Crystal  Symmetry  System  Functional  Remark  Surface energy [J/m²]  measured
Fe3Co7(310) surface  C2/m, monoclinic  -  r²SCAN+rVV10  -  3.03  -
Sc4CO(110) surface  Imma, orthorhombic  -  r2SCAN  -  1.24  -
BaCu2O2(001) surface  I4_1/amd, tetragonal  -  r2SCAN  -  0.77  -
Tb3Au3Ga8(112) surface  Immm, orthorhombic  -  r2SCAN  -  1.03  -
hcp vanadium(11-23) surface  -  -  r2SCAN  perhaps lowered by a distortion  1.69  V (bcc, Im-3m): mean surface energy 2.5 J/m²
Ca2BeN2  P21/c  (001) surface  r2SCAN  -  0.82  -
MgInGaO4  P4122  (001) surface  r2SCAN  -  1.47  -
NiAs-type MnSb  P63/mmc  (10-10) surface  r2SCAN  -  0.77  -